First-principles data

We ran DFT (r2SCAN) on Zr<sub>3</sub>Al in Pm-3m, cubic (substrate: Mg(0001)) and found that its strain at the best simple match to Mg(0001) is 2.8 %, its strain at the best match to Mg(0001) that keeps its symmetry is 2.8 %, its strain at the best simple match to Mg(0001) that keeps its symmetry is 2.8 % and its smallest cell that fits Mg(0001) within 2% is 236 Å².